ligand substitution [Mo(H2O)6]³⁺ + HPO4²⁻ → [Mo(HPO4)(H2O)5]⁺ + H2O in water, ligand, in any protonation state: phosphate by ωB97M-V/SMD//B3LYP-D4 with 12 explicit outer waters (remark: this method missed its lab check; the method's mean absolute error on like measurements is 2.5 log units) => log K for binding at 25 °C 6.7, ΔrG⦵(25 °C) -38.3 kJ/mol
amorphous multicomponent oxide with In, Ga and Zn cations in a mole ratio of 1:1:2, Zn atom (bonded to 5 O; 3.50 Å from the defect) at an O vacancy (charge +2; the missing O was bonded to 2 In and 2 Zn; nearest metals Zn at 1.8 Å, In at 2.3 Å, In at 2.3 Å, Zn at 2.8 Å and Ga at 3.3 Å) by DFT-r2SCAN (remark: such values missed their lab check; a learned potential made the glass) => ⁶⁷Zn NQCC (C_Q) -24.9 MHz, electric-field-gradient (EFG) asymmetry η 0.83
titanium monosilicide in Pnma, orthorhombic, vacancy-mediated migration of tantalum, on Ti's site, paired with a vacancy of Ti, axes b < c < a by RPBE on r²SCAN geometries (remark: the same calculation in r2SCAN missed its lab check) => diffusion activation energy at constant vacancy concentration 3.68 eV
S at the Σ7 (0001) twist grain boundary in hcp Ru, substituting for Ru, 2.26 solute atoms per nm² by r²SCAN + Landauer transport (remark: this method missed its lab check on pure metals' clean boundaries; the solute changed the boundary's structure; may not be converged) => ΔγGB (specific resistance change from the clean GB) 0.024 fΩ m², resistance-area product 0.651 fΩ m², 1 − T̄ (T̄ = mean electron transmission probability) 52.3 %, ballistic Landauer conductance per unit area 0.8040 ×10¹⁵ S/m²
diamond cubic Si in Fd-3m, S on Si's site next to Sb on Si's site, charge 0, spin 1/2, about C3v symmetry, nucleus: Si with 4 Si at 2.36 Å, 4.46 Å from the atom with the most spin, mean of 3 alike by DD-PBE0 on HSE06 geometries (remark: the cell is far too small for this state) => net unpaired spin inside the atomic Voronoi polyhedron 0.002 electrons
aminated monoclinic HfO2(001), with 3.8 bridging NH2 and 3.8 bridging OH per nm², after adding 3.8 HF per nm², one impact of a neutral 50 eV Ar atom, incident along the normal, on a line that passes 0.12 Å from F 0.3 Å above the top and 1.94 Å from Hf 0.8 Å below the top, slab at 0 K, depths below the host's highest atom, negative above it by r²SCAN molecular dynamics (remark: the total energy wasn't well conserved; one trajectory, not a mean) => kinetic energy of the projectile at t = 0.8 fs 50.03 eV, kinetic energy of the projectile at t = 5 fs 50.01 eV, kinetic energy of the projectile at t = 9.2 fs 49.39 eV, kinetic energy of the projectile at t = 13.4 fs 43.67 eV, kinetic energy of the projectile at t = 17.8 fs 23.51 eV, kinetic energy of the projectile at t = 18.8 fs 18.93 eV
gaseous CF3CF=CHF, name: (Z)-1,2,3,3,3-pentafluoropropene by G0W0@ωB97X-D3(BJ)//ωB97X-D3(BJ) => binding energy of occupied level 1, counted from the highest, with levels of like energy grouped 11.1 eV, binding energy of occupied level 2, counted from the highest, with levels of like energy grouped 14.4 eV, binding energy of occupied level 3, counted from the highest, with levels of like energy grouped 15.5 eV, binding energy of occupied level 4, counted from the highest, with levels of like energy grouped 15.8 eV, binding energy of occupied level 5, counted from the highest, with levels of like energy grouped 16.3 eV, binding energy of occupied level 6, counted from the highest, with levels of like energy grouped 16.9 eV
ordered Hf0.5Zr0.5O2 in Pc, monoclinic, (Ta_Hf + Ga_Hf) complex, polar orthorhombic phase, Hf and Zr in alternate (001) planes, charge -1, spin 1/2, about C1 symmetry, nucleus: O with 1 Ta at 2.04 Å, 1 Zr at 2.13 Å and 1 Hf at 2.15 Å, 2.04 Å from the atom with the most spin by DD-PBE0 on HSE06 geometries => a_iso(¹⁷O) 3.97 MHz, axial component of the ¹⁷O hyperfine tensor, (A∥ − A_iso)/2 -3.60 MHz, nuclear quadrupole coupling constant of ¹⁷O 2.51 MHz, net unpaired spin inside the atomic Voronoi polyhedron 0.043 electrons